Simulation summary

compound; space group; system; method; remark; result; experiment
hexagonal ScGaO3; P63/mmc, No. 194; -; vdW-DF-cx; -; calculated lowest direct band-gap energy E_dir 3.096 eV; -
trigonal GaAlAs2; P3m1, No. 156; -; GFN1-xTB (tight binding); -; lowest ω_opt(Γ) (< 0 if imaginary) 43.35 1/cm; -
tetragonal PZO; P4mm, No. 99; under biaxial strain of +0.75% in the (001) plane; DFT-PBEsol; without LO-TO splitting; ω_max(Γ) 547 1/cm; -
rhombohedral zinc tin arsenide; R3m, No. 160; -; DFT-PBE; -; E_form -0.2 eV/atom; ZnSnAs2 (I-42d): formation enthalpy = -0.152 eV/atom
orthorhombic Ti3VSi4; Pmmm, No. 47; -; PET-OMat-S (machine-learned potential); -; "arithmetic mean of the Voigt and Reuss shear moduli 48.75 GPa; isotropic Young's modulus in the Voigt–Reuss–Hill (VRH) scheme 131.0 GPa"; -
tetragonal Ga2AlAs3; I-4m2, No. 119; -; DFT (r2SCAN); -; calculated bandgap 1.4 eV; -
hexagonal ScAl3C3; P63/mmc, No. 194; ε_[0001] = +1%, uniaxial; DFT (LDA); without LO-TO splitting; ω_max(Γ) 804 1/cm; -
lithium bromide; -; 2D slab; vdW-DF; -; electron affinity (EA) 1.7 eV; -